Computed values

r2SCAN gives a MnFe₃(321) slab (No. 223) a surface energy of 2.46 J/m².
r2SCAN+D4 gives Ge2SiP3 (C2/m) a lattice thermal conductivity in r2SCAN with dispersion forces at 300 K in the best direction of 61.8 W/(m K).
Boltzmann equation in r2SCAN gives Cu₂MgSiSe₂S₂ (No. 31) (temperature: 300) a mean lattice thermal conductivity at 300 K by the Boltzmann equation in r2SCAN of 4.00 W/(m K), a lattice thermal conductivity in its worst direction at 300 K by the Boltzmann equation in r2SCAN of 3.26 W/(m K), a ratio of the best direction's lattice thermal conductivity to the worst's at 300 K by the Boltzmann equation in r2SCAN of 1.45, a mean width of the phonons, as a share of their frequency, at 300 K by the Boltzmann equation in r2SCAN of 2.75 % and a share of the lattice thermal conductivity that is tunnelling between modes at 300 K by the Boltzmann equation in r2SCAN of 4.01 %.
r2SCAN predicts that Y₂Co₃Ru (No. 166) has an energy of formation of -0.17 eV per atom.